Computed values

amorphous InGaZnO4, Zn atom (neighbours O at 1.86, 1.98 and 2.05 Å; nearest metal Ga at 2.76 Å; 1.9 Å from the defect) at an O vacancy (charge +1; the missing O was bonded to 2 Ga and 1 Zn; nearest metals Ga at 1.7 Å, Zn at 1.9 Å, In at 2.8 Å, Ga at 2.8 Å and In at 3.4 Å); LAK on r2SCAN geometries (remark: a learned potential made the glass; this form is never the stable one in HSE06); s-like net spin within the atom's PAW radius 0.026 electrons; np↑ − np↓ within the atomic PAW sphere 0.043 electrons; d contribution to the atomic spin moment inside the PAW sphere 0.022 electrons